DFT results

Formula  Theory  Remark  Result
Ta2C (0001) on top of CuTe (001)  r²SCAN+rVV10  -  work of separation per unit area 2.21 J/m2; shortest interatomic distance across the interface 2.74 angstrom; ΔΦ (Ta2C relative to CuTe) 0.353 eV
P63/mmc Mg(10-10) on P42/nmc Nb4O5(101)  r²SCAN+rVV10  -  work of separation per unit area 1.69 J/m2; shortest interatomic distance across the interface 1.95 angstrom; ΔΦ (Mg relative to Nb4O5) 0.465 eV
In (110) on top of Ni2Ge (100)  r²SCAN+rVV10  -  work of separation per unit area 2.05 J/m2; shortest interatomic distance across the interface 2.59 angstrom; ΔΦ (In relative to Ni2Ge) -0.819 eV
Im-3m Cr(110) on Imma BaAg2(121), fit 4  r²SCAN+rVV10  -  work of separation per unit area 2.05 J/m2; shortest interatomic distance across the interface 2.62 angstrom; ΔΦ (Cr relative to BaAg2) 2.15 eV
β-MoTe2 (001) on top of LuPd (110)  r²SCAN+rVV10  -  work of separation per unit area 1.27 J/m2; shortest interatomic distance across the interface 2.75 angstrom; ΔΦ (MoTe2 relative to LuPd) 1.07 eV
P63/mmc Re(0001) on Cmcm MgTi2O5(001)  r²SCAN+rVV10  this method failed a lab check: work of separation  work of separation per unit area 1.84 J/m2
PtAs2 (100) on top of CsF (100)  r²SCAN+rVV10  -  work of separation per unit area 0.232 J/m2; shortest interatomic distance across the interface 3.30 angstrom; interface dipole potential step ΔV 0.817 eV
K (110) on a N-terminated Ta2N (0001) substrate  r²SCAN+rVV10  -  interface separation energy 1.05 J/m2; work of adhesion (limited to the metal's work of cohesion) 0.265 J/m2; contact angle θ 0 deg; separation between the metal and substrate slabs 2.19 angstrom
cubic SrZrO3 (100) on top of hexagonal MoTe2 (0001)  r²SCAN+rVV10  -  work of separation per unit area 0.497 J/m2; shortest interatomic distance across the interface 3.25 angstrom; interface dipole potential step ΔV -0.0212 eV
V2O5 (001) on top of AlGaN2 (010) [wurtzite (10-10)]  r²SCAN+rVV10  -  work of separation per unit area 0.528 J/m2; shortest interatomic distance across the interface 1.95 angstrom; interface dipole potential step ΔV 1.36 eV
Zn2SnO4 (011) [spinel (111)] on top of hexagonal MoTe2 (0001), coincidence cell 2  r²SCAN+rVV10  -  work of separation per unit area 0.412 J/m2; shortest interatomic distance across the interface 3.15 angstrom; interface dipole potential step ΔV 0.665 eV
VN (100) on top of Pt (100)  r²SCAN+rVV10  -  work of separation per unit area 2.91 J/m2; shortest interatomic distance across the interface 2.29 angstrom; ΔΦ (VN relative to Pt) -2.05 eV
Pb(111) on TiO2(001) (anatase structure)  r²SCAN+rVV10  this method failed a lab check: a work of adhesion's change between two substrates  interface separation energy 0.500 J/m2; work of adhesion (limited to the metal's work of cohesion) 0.499 J/m2; contact angle θ 85.9 deg
CoGa3 (001) on top of cubic TaN (100)  r²SCAN+rVV10  -  work of separation per unit area 2.31 J/m2; shortest interatomic distance across the interface 2.22 angstrom; ΔΦ (CoGa3 relative to TaN) 1.13 eV
P63/mmc Ta4AlC3(0001) on P63/mcm Zr5Al3C(0001)  r²SCAN+rVV10  -  work of separation per unit area 4.29 J/m2; shortest interatomic distance across the interface 2.76 angstrom; ΔΦ (Ta4AlC3 relative to Zr5Al3C) 0.700 eV
Cs2PtC2 (10-10) on top of ZnTe (100)  r²SCAN+rVV10  -  work of separation per unit area 0.208 J/m2; shortest interatomic distance across the interface 3.68 angstrom; interface dipole potential step ΔV -2.42 eV